DFT results

Within PET-OMat-S (machine-learned potential), orthorhombic PbSSeSn (Pmm2, No. 25) (-2.25% biaxial (001) strain at constant perpendicular cell length) is found to have an energy relative to the unstrained cell of 9.439 meV/atom and a mean in-plane stress, positive in tension of -2.506 GPa.
tetragonal ordered Cd0.5Hg0.5S (P-4m2, No. 115) (+2% [110] uniaxial strain) was studied in Stillinger-Weber (force field), where its energy relative to the unstrained cell equals 2.117 meV/atom and its uniaxial stress, positive in tension equals 1.371 GPa.
bazirite (BaO9Si3Zr) (-4.5% biaxial (0001) strain at constant perpendicular cell length) was studied in PET-MAD-S 1.6+D3(BJ) (machine-learned potential), where its energy relative to the unstrained cell equals 47.89 meV/atom and its mean in-plane stress, positive in tension equals -13.45 GPa.
Within PET-MAD-S 1.6 (machine-learned potential), orthorhombic GaLaO3 (Imma, No. 74) (-2.4% biaxial (010) strain at constant perpendicular cell length) is found to have an energy relative to the unstrained cell of 19.14 meV/atom and a mean in-plane stress, positive in tension of -11.51 GPa.
Within MACE-MPA-0 (machine-learned potential), NiCu3 (C2/m) (+2.25% biaxial strain in the (001) plane, other dimensions held) is found to have an energy relative to the unstrained cell of 11.15 meV/atom and a mean in-plane stress, positive in tension of 6.469 GPa.
Within GGA-PBE, GeSi2N4 (R3m) (+2.4% uniaxial strain along [1-100]) (remark: doubtful) is found to have an energy relative to the unstrained cell of 7.791 meV/atom.
hexagonal BN (+2.4% [1-100] uniaxial strain) was studied in rev-vdW-DF2, where its energy relative to the unstrained cell equals 12.86 meV/atom and its uniaxial stress, positive in tension equals 19.26 GPa.
Within PET-OMat-S (machine-learned potential), orthorhombic HfO4V (Cmmm, No. 65) (uniaxial [001] strain of -1.5%, laterally clamped) is found to have an energy relative to the unstrained cell of 3.548 meV/atom and a uniaxial stress, positive in tension of -6.635 GPa.
monoclinic ordered PbSe0.125Te0.875 (C2/m, No. 12) (+1.6% [010] uniaxial strain) was studied in PET-MAD-S 1.6 (machine-learned potential), where its energy relative to the unstrained cell equals 0.937 meV/atom and its uniaxial stress, positive in tension equals 0.546 GPa.
Within SevenNet-0 (machine-learned potential), RuCo2PtAl4 (Cmmm) (-1.5% biaxial strain in the (001) plane) is found to have an energy relative to the unstrained cell of 3.040 meV/atom and a mean in-plane stress, positive in tension of -2.470 GPa.
tetragonal Ba3Hf2O9Zr (P4/mmm, No. 123) (+1% (001) biaxial strain) was studied in GGA-PBEsol, where its energy relative to the unstrained cell equals 3.085 meV/atom and its mean in-plane stress, positive in tension equals 3.650 GPa.
Within r²SCAN+rVV10, hexagonal ordered GaTe0.5Se0.5 (P63mc, No. 186) (-3% (0001) biaxial strain) is found to have an energy relative to the unstrained cell of 17.82 meV/atom and a mean in-plane stress, positive in tension of -3.660 GPa.